Computed values

## ScPb2TaO6 (P4/mmm)
MACE-MPA-0+D3(BJ) (machine-learned potential) results
energy of formation: -2.54 eV per atom

## Y2CoOsO7 (Imma)
PBE+U results
energy of formation: -2.58 eV per atom

## EuRh3Ge7 (R-3c)
PBE+U results
energy of formation: -0.47 eV per atom

## NaCaAsO4 (Pnma)
PBE results
energy of formation: -2.10 eV per atom

## SrMnIn2 (I4/mmm)
LDA results
remark: not the ground state
energy of formation: 0.11 eV per atom

## Au3In2Ag (C2/m)
WC results
energy of formation: -0.07 eV per atom

## Co2NiAg (R3m)
PBE results
remark: doubtful: it includes the strain energy of another functional's geometry
energy of formation: 0.24 eV per atom

## r-boron nitride (R3m)
PBE results
remark: doubtful: it includes the strain energy of another functional's geometry
energy of formation: -1.27 eV per atom
measured: formation enthalpy = -247.6 kJ/mol (r-BN (rhombohedral), 298 K, derived from measured w-BN to r-BN transformation enthalpy, transformation enthalpy calorimetry)

## orthorhombic barium hydride
PBEsol results
energy of formation: -0.53 eV per atom
measured: formation enthalpy = -172 kJ/mol (α, PbCl2 type, 298 K)

## SrLaFe2O5 (Pmc21)
PBE+U results
energy of formation: -2.58 eV per atom

## AuGa2 (I4/mcm)
PBEsol results
energy of formation: -0.15 eV per atom

## ordered Ge0.5Sn0.5O2 (P321)
LAK results
remark: doubtful: it includes the strain energy of another functional's geometry
energy of formation: -1.64 eV per atom

## MnNiP (Pnma)
PBE results
energy of formation: -0.58 eV per atom

## Hf4CrN5 (I4/m)
MS2 results
remark: doubtful: it includes the strain energy of another functional's geometry
energy of formation: -1.60 eV per atom

## GeBiSbTe4 (C2/m)
r2SCAN results
energy of formation: 0.04 eV per atom

## TiSi4C5 (Imm2)
r2SCAN results
energy of formation: -0.28 eV per atom